r2SCAN predicts that ScTa4C4 (space group I4/m, no. 87) has a bare Drude plasma energy of 4.12 eV, a lowest of the three principal unscreened plasma energies of 3.13 eV, a lowest-energy plasmon of 21.54 eV, a solar absorptance of an opaque sample of 43 %, a VLT (10 nm film) of 23 % and a width of the hyperbolic frequency range of 0.00 eV.
r2SCAN predicts that K4PaNb3O12 (space group Im-3m, no. 229) has a volume per atom of 13.7 Å³/atom.